Computed values

* Ba2SiSe4 (space group P21/m): the study of doping limits (r2SCAN, against HSE06's band edges) n-type Fermi-level pinning position below the conduction band edge 0.99 eV
* B1 ZnSe: r2SCAN+rVV10 net magnetization 0.00 Bohr magnetons per atom
* orthorhombic NaGaCl4 (space group P212121, No. 19): r2SCAN shear modulus 6 GPa, Young's modulus of elasticity 15 GPa
* orthorhombic Ba3La3Cu6O14 (space group Fmm2, No. 42): r2SCAN+rVV10 calculated band-gap energy 0.00 eV
* tetragonal CdBe4Te5 (space group I-4, No. 82), (312) face: HSE06, as a correction to r2SCAN+rVV10 IP_HSE06 5.63 eV, E_vac − E_CBM (HSE06, most stable face) 2.88 eV
* cubic Hf3Zn3O (space group Fd-3m, No. 227), (100) face: r2SCAN+rVV10 surface energy γ 2.02 J/m^2
* monoclinic ordered Zr0.5Ti0.5Te2 (space group P2/m, No. 10): r2SCAN+rVV10, quasi-harmonic to first order average linear CTE at room temperature (r2SCAN) 16.6 ×10⁻⁶ K⁻¹, average linear thermal expansion coefficient from 300 to 1000 K calculated with r2SCAN 16.7 ×10⁻⁶ K⁻¹, thermodynamic Gruneisen parameter γth at room temperature from the r2SCAN meta-GGA 0.94, αV BT (300 K, r²SCAN) 1.29 MPa/K
* triclinic Ti15VO24 (space group P1, No. 1): r2SCAN (remark: the magnetic order is undecided) net magnetization 0.05 Bohr magnetons per atom